Task: estimate the B3LYP-D4/C-PCM result for the first transition state in the aqueous cleavage of the Si-Sn bond of SiH3-SnH3 (a cluster model of SiGeSn) by water (3 further explicit waters, in pure water, direct path with no adduct; at this point: Si-O forms, Si-Sn breaks and H transfer).
Answer: Si-Sn bond distance (bond to the leaving group) 3.405 Å, absolute value of the imaginary frequency 490 cm-1, forming Si–O bond distance 1.738 Å and entering group–reaction centre–leaving group angle 178 deg

Q: What does B3LYP-D4/C-PCM give for the third intermediate in the aqueous cleavage of the Si-Sn bond of Si(OH)3-SnH3 (a cluster model of SiGeSn) by water (3 further explicit waters, in pure water, associative path; at this point: with the bond broken and a new group on the center)?
A: The Si-Sn bond distance (bond to the leaving group) is 4.813 Å.

Task: estimate the B3LYP-D4/C-PCM result for the first transition state for cleavage of the Si–Sn bond in the SiGeSn cluster model SiH3-SnH3 by OH⁻ in aqueous solution (3 further explicit waters, etchant at 1 mol/L, associative path; at this point: Si-O forms).
Answer: Si-Sn bond distance (bond to the leaving group) 2.564 Å, absolute value of the imaginary frequency 116 cm-1, forming Si–O bond distance 2.413 Å and entering group–reaction centre–leaving group angle 80 deg